Calculated properties

When BaSrFeBiO6 (F-43m) (+0.5% uniaxial strain along [110]) is calculated with PBEsol (remark: not the ground state), the maximum spin magnetic moment on a single atom is 2.278 μ_B, the total energy per atom referenced to zero strain is -0.450 meV per atom and the applied uniaxial stress (σ > 0 for tension) is -0.543 GPa.
We ran PBE on CNNbTa (P6₃mc, No. 186) (under biaxial strain of +1.6% in the (0001) plane) and found that its theoretical band gap E_g is 0.0 eV.